Q: What does r2SCAN give for the tetragonal In2AlSb3(001) surface in I-4m2, tetragonal?
A: The surface energy is 0.62 J m-2.

Q: What does r2SCAN+rVV10 give for the rhombohedral Pd6Al(0001) surface in R-3m, rhombohedral?
A: The surface energy is 1.92 J m-2.

Task: estimate the r2SCAN+rVV10 result for the trigonal La2YO3(10-12) surface in P-3m1, trigonal.
Answer: surface energy 1.10 J m-2

Task: estimate the r2SCAN result for the (1-10) surface of MnGa7(BF4)8 in P1 (remark: perhaps lowered by a distortion).
Answer: surface energy 0.16 J m-2

Task: estimate the r2SCAN result for the rhombohedral NbZn3Ga3(10-14) surface in R-3m, rhombohedral.
Answer: surface energy 1.34 J m-2

Q: What does r2SCAN give for the monoclinic Sc8Ni2Ru(11-1) surface in C2/m, monoclinic (nonmagnetic calculation)?
A: The surface energy is 1.35 J m-2.

Task: estimate the r2SCAN+rVV10 result for the cubic Zr2Pd(100) surface in Fd-3m, cubic.
Answer: surface energy 2.00 J m-2

Q: What does r2SCAN give for the stannite-type CuZn2GaS4(102) surface?
A: The surface energy is 0.59 J m-2.

Task: estimate the r2SCAN result for the hexagonal Sc2Fe3Al(10-10) surface in P63/mmc, hexagonal.
Answer: surface energy 1.87 J m-2

Q: What does r2SCAN give for the triclinic Na6ScNb3Si6O24(101) surface in P1, triclinic (remark: may be polar)?
A: The surface energy is 1.16 J m-2.

Q: What does r2SCAN give for the tetragonal Ta5GaSn2(100) surface in I4/mcm, tetragonal?
A: The surface energy is 2.10 J m-2.

Task: estimate the r2SCAN result for the (001) surface of FeCo4Ga in C2/m.
Answer: surface energy 2.19 J m-2

Q: What does r2SCAN give for the tetragonal Fe3Co(112) surface in P4/mmm, tetragonal?
A: The surface energy is 2.78 J m-2.

Task: estimate the r2SCAN result for the monoclinic Ca2TaN3(010) surface in C2/c, monoclinic.
Answer: surface energy 0.95 J m-2

Task: estimate the r2SCAN+rVV10 result for the (101) surface of Ag2GaAlTe4 in I-4.
Answer: surface energy 0.42 J m-2

Task: estimate the r2SCAN result for the tetragonal YRh2Ge2(105) surface in I4/mmm, tetragonal.
Answer: surface energy 1.38 J m-2